Calculated properties

- Cu2InBS4 (space group I-4): HSE06 with spin-orbit coupling where it matters, averaged at 300 K, over all directions avg. m$_{h}$* at the HSE06 level 1.28 m0
- Mg$_{2}$IrAl$_{3}$ (space group P6$_{3}$/mmc, #194): DFT (r2SCAN) surface energy of the most stable facet and termination 0.77 J m⁻², WF of the most easily formed facet in its most stable termination 3.88 eV
- V4GaC3 (space group P63/mmc): DFT (r2SCAN) modulus of elasticity in shear 174 GPa, elastic modulus 420 GPa
- TbZrO$_{3}$Cl (space group C2/m, #12): hybrid DFT (HSE06) (remark: 4f levels left out) calculated E$_{g}$ (direct) 6.25 eV
- Cd4ZnTe5 (space group I-4): r²SCAN+rVV10 volumetric mass density 5.77 g/cm^3, formation energy ΔE$_{cp}$ relative to the most competing phases 3 meV/atom, E$_{coh}$ per atom 2.47 eV/atom
- Zr$_{5}$Pb$_{3}$Te (space group P6$_{3}$/mcm, #193), (11-22) surface plane: the study of a molecule's splitting in DFT (r²SCAN, on a path from the gas that only a learned potential relaxed) (remark: on (11−22)) energy barrier for dissociating gaseous H$_{2}$ on the surface (r²SCAN) 0 eV
- LaIr$_{2}$Ga$_{2}$ (space group P4/nmm, #129): DFT (PBEsol) formation energy from the elements -0.7 eV/atom
- Mg2AsN3 (space group Cmc21), interstitial S: the study of a defect (r²SCAN, against HSE06's band edges) E$_{form}$ (mid-gap Fermi level, growth conditions favoring the defect) 5.47 eV, interstitial formation energy at mid-gap (elemental reference) 3.45 eV
- Sb$_{2}$AsS$_{2}$ (space group C2/m, #12), interstitial Cs: the study of a defect (r²SCAN+rVV10, against HSE06's band edges) E$_{form}$ (mid-gap Fermi level, growth conditions favoring the defect) 4.40 eV, interstitial formation energy at mid-gap (elemental reference) 1.83 eV
- Lu$_{2}$Se$_{3}$ (space group Fddd, #70): DFT (r2SCAN) volumetric mass density 7.21 g/cm^3, formation energy ΔE$_{cp}$ relative to the most competing phases -152 meV/atom, E$_{coh}$ per atom 5.34 eV/atom
- Y$_{2}$O$_{2}$(O$_{2}$) (space group C2/m, #12): DD-r²SCANH with spin-orbit coupling DD-r²SCANH direct–fundamental gap difference E$_{g}$,dir − E$_{g}$ 0.16 eV
- HfVO$_{4}$ (space group P2/c, #13): hybrid DFT (HSE06) calculated E$_{g}$ (direct) 2.94 eV, calculated band gap in the presence of spin-orbit coupling 2.78 eV
- Al$_{2}$GeS (space group I-42d, #122): hybrid DFT (HSE06) calculated E$_{g}$ (direct) 2.13 eV, calculated band gap in the presence of spin-orbit coupling 1.76 eV
- RuB$_{4}$ (space group Pmmn, #59), (120) surface plane: DFT (r2SCAN) specific surface energy 2.4 J m⁻²
- RbIn$_{3}$O$_{5}$ (space group Pnma, #62): hybrid DFT (HSE06) formation energy from the elements -1.6 eV/atom
- ErPdP (space group Pnma, #62): DFT (r2SCAN) volumetric mass density 9.67 g/cm^3, formation energy ΔE$_{cp}$ relative to the most competing phases -16 meV/atom, DOS at the Fermi level 0.02 per eV per atom